compound, space group, method, result
Hf2Be17, R-3m, r²SCAN, real part of the dielectric function at 633 nm 1.7; imaginary relative permittivity (2nk) at 633 nm 21
CrTa₄S₈, "P6₃/mmc, no. 194", r²SCAN, elastic constant C11 229 GPa; elastic constant C12 60.1 GPa; elastic constant C13 28.7 GPa; elastic constant C33 125 GPa; elastic constant C44 57.4 GPa
GaPSe₄, "C2/c, no. 15", r2SCAN+rVV10, energy above hull (E_hull) 36 meV per atom; E_coh per atom 3.21 eV atom⁻¹; density 4.14 g/cm³
CsPH2Cl8, P-1, r2SCAN+rVV10, electron effective mass m* 2.80 m_0
Mn2Co2Ni2InAl, P-4m2, r²SCAN, V_zz(Al) 0.16 ×10²¹ V/m²; asymmetry parameter of the electric field gradient at Al 0.00; magnitude of the Al quadrupole coupling constant 0.573 MHz; highest-frequency Al NQR line 0.172 MHz
AgCd₂AlO₄, "I4̄2m, no. 121", r²SCAN, electron effective mass m* 0.24 m_0
BaSrNiWO₆, "F4̄3m, no. 216", r2SCAN+U, V_zz(W) -0.101 ×10²¹ V/m²; asymmetry parameter of the electric field gradient at W 0.00; V_zz(O) 3.28 ×10²¹ V/m²; asymmetry parameter of the electric field gradient at O 0.27; magnitude of the O quadrupole coupling constant 2.03 MHz; highest-frequency O NQR line 0.601 MHz
C₁₅H₁₁BrN₂O, "P1̄, no. 2", r2SCAN+rVV10, electron effective mass m* 4.10 m_0